First-principles data

1. monoclinic GeNb2Te4 (P21/c), Sb on the Te site (Sb_Te), Wyckoff position 4e (0.06, 0.01, 0.38), at the chemical potential limit most favorable to the defect: r2SCAN+rVV10 with HSE06 band edges formation energy with Fermi level in mid gap 0.49 eV
2. monoclinic MgBe2Te3 (Cc), Li on the Mg site (Li_Mg), in the growth environment that most promotes this defect: r2SCAN+rVV10 with HSE06 band edges formation energy with Fermi level at valence band top (charge 0) 1.10 eV, formation energy with Fermi level at valence band top (charge -1) 1.19 eV
3. orthorhombic Sr2GeSe2S2 (0 1 0) (Ama2), top layer S, then 2 Se, Ge, Sr, S and 2 Sr: r2SCAN+rVV10 filled surface states above valence top 1.59 eV, tensile surface stress averaged over directions 0.4 N/m
4. AgCd2AlS4 (I-42m), Ag vacancy: r2SCAN with HSE06 band edges (remark: further charges may be stable) unpaired electrons (charge +1) 0.00, unpaired electrons (charge 0) 1, unpaired electrons (charge -1) 0.00
5. zinc-blende SiC (1 0 0), top layer C, then Si, from the bulk band edges: HSE06 ionization potential 6.36 eV [experiment: SiC (cubic, F-43m): ionisation energy = 7 eV (photoemission threshold)]
6. trigonal SrMg2As2 (P-3m1), O on the As site (O_As): r2SCAN+rVV10 with HSE06 band edges zero phonon line (hole capture at charge 0) 1.49 eV, relaxation energy (hole capture at charge 0) 0.40 eV, mean phonon energy (hole capture at charge 0) 36 meV, lower bound on the Huang Rhys factor (hole capture at charge 0) 11.2, classical barrier to nonradiative capture (hole capture at charge 0) 0.74 eV, emission peak if radiative (hole capture at charge 0) 1.09 eV
7. monoclinic HfO2, N–C defect pair (N_O–C_O): r2SCAN (remark: C_O–N_O(+7) may not be converged; the host may rearrange around C_O(+6); C_O(+6) may not be converged; a level of C_O–N_O may be missing) binding energy (positive if they attract) (C_O(+6) + N_O(+1) → C_O–N_O(+7)) 0.35 eV
8. zircon-type HfSiO4, Ti–Si defect pair (Ti_Hf–Si_Hf): PBE0 transition level above valence band (+1/0) 1.07 eV, transition level above valence band (0/-1) 4.02 eV, transition level above valence band (-1/-2) 5.87 eV, transition level above valence band (-2/-3) 6.25 eV
9. orthorhombic KSrPO4 (2 1 0) (Pnma), top layer O, then O: r2SCAN outer atoms move out from slab middle (O) -0.17 Å
10. alpha-FeSO4 (1 1 2), top layer O, then O, from the bulk band edges: r2SCAN+U electron affinity 3.62 eV
11. monoclinic ordered Sr0.2Ca0.8O (C2/m), F on the O site (F_O), atomic position 4i: 0.4, 0, 0.11: HSE06 (remark: further charges may be stable) transition level above valence band (+1/0) 5.13 eV, transition level below conduction band (+1/0) 0.03 eV
12. scheelite-type SrZnF4, Y on the Sr site (Y_Sr): r2SCAN with HSE06 band edges emission width at 300 K (hole capture at charge 0) 0.93 eV
13. LaAgOTe (P4/nmm), Te on O's site, in the growth that favours it most: r2SCAN with HSE06 band edges (remark: further charges may be stable) formation energy with Fermi level at valence band top (charge +1) 3.82 eV, formation energy with Fermi level at valence band top (charge 0) 4.01 eV, formation energy with Fermi level at valence band top (charge -1) 6.08 eV, formation energy with Fermi level at valence band top (charge -2) 8.01 eV
14. Heusler Ni2ZrIn (Fm-3m), (100) surface, ending in ZrIn over 2 Ni and, on the other side, ending in 2 Ni over ZrIn: r2SCAN mean surface energy 2.05 J/m², mean tensile surface stress averaged over directions 2.2 N/m
15. BaZr0.2Si0.8(PO4)2 (C2/m), chemically disordered alloy: r2SCAN mixing energy 11.7 meV/atom, interaction parameter 0.875 eV per shared site, density 3.93 g/cm³, volume above Vegard's law -0.1 %
16. cubic SrLa2O4 (1 0 0) (Fd-3m), top layer a half layer of Sr, then 2 O, from the bulk band edges: HSE06 ionization potential 5.38 eV
17. tetragonal YbPd2Ge2 (0 0 1) (I4/mmm), top layer a half layer of Yb, then Ge: r2SCAN surface energy 1.25 J/m²
18. orthorhombic CsTmZnSe3 (Cmcm), Cs monovacancy (V_Cs): r2SCAN+rVV10 with HSE06 band edges (remark: further charges may be stable) unpaired electrons (charge 0) 1, unpaired electrons (charge -1) 0.00
19. cubic Sr4As2Te (1 0 0) (Fd-3m), top layer a half layer of Te, then 2 Sr, from the bulk band edges: HSE06 ionization potential 4.16 eV
20. tetragonal Mg2Zn3SeS4 (I-4m2), S-on-Se antisite (S_Se), in the growth environment that most promotes this defect: r2SCAN with HSE06 band edges (remark: Its formation energy is below zero at every Fermi level, so either the crystal takes up this defect in bulk, or a competing phase that would limit it isn't listed) formation energy with Fermi level in mid gap -0.19 eV
21. cubic Mn3InC (1 1 0) (Pm-3m), top layer a half layer of Mn, then MnInC: r2SCAN work function 3.99 eV
22. β-FeB (Pnma), neutral Fe monovacancy (V_Fe), Fe-rich regime: r2SCAN unrelaxed formation energy 1.97 eV, change of net moment 3.4 μB
23. cubic Co2TaAl (1 1 1) (Fm-3m), top layer Al, then Co and, on the other side, top layer Co, then Ta: r2SCAN mean surface energy 3.03 J/m², mean tensile surface stress averaged over directions 1.6 N/m
24. monoclinic CrAsS4 (C2/m): HSE06 computed layer band gap 0.72 eV
25. TiV7O12 (P1), (010) surface, ending in 2 O over 2 V, 2 V, 2 O and O: r2SCAN work function 3.25 eV
26. Ca3SiO (Imma), La on Ca's site, site 4e at 0 0.25 0.04: HSE06 transition level above valence band (+1/0) 0.59 eV, transition level below conduction band (+1/0) 0.00 eV
27. monoclinic ScSb2S4Br (C2/m): r2SCAN+rVV10 layer ionisation energy 6.05 eV, layer electron affinity 4.23 eV, layer thickness between outermost nuclei 4.56 Å, layer spacing in the crystal 5.83 Å, shortest contact between layers 3.37 Å
28. beta-Cs2I4O11, Cs monovacancy (V_Cs), atomic position 4e: 0.12, 0.25, 0.06: HSE06 transition level above valence band (+3/-1) 1.15 eV, transition level below conduction band (+3/-1) 3.18 eV
29. tetragonal CaTiO3 (I4/mcm), (100) surface, ending in O over CaTiO, from the bulk band edges: HSE06 ionization potential 7.29 eV
30. V1.75Ru0.25O5 (Pmmn), random alloy: r2SCAN+rVV10 volume 12.3 Å³ per atom
31. AgSnO(PO4) (C2/c), (110) surface, ending in Ag over O and OP: r2SCAN outer atoms move out from slab middle (Ag) -0.31 Å
32. BaLaMn2O6 (P4/mmm): r2SCAN magnetisation 0.69 T, spin polarisation at Fermi level 100 % [experiment: saturation moment per atom = 0.6 μB (A-site ordered perovskite, tetragonal, in 5 T field, magnetization)]